Computed values

TaMo2CrN2 (P4mm) by DFT (LDA) => net spin moment 0.31 Bohr magnetons per atom
AuAlS₂ (R-3m) by evGW@r2SCAN => theoretical E_gap 2.56 eV